Computed values

According to r²SCAN, Ti5Fe8Ge3 in Pm-3m, no. 221 has a compression modulus of 224 GPa. At the r²SCAN+rVV10 level, Zr5GaBi2 in Pnma, no. 62 shows an E_f of -0.56 eV atom⁻¹.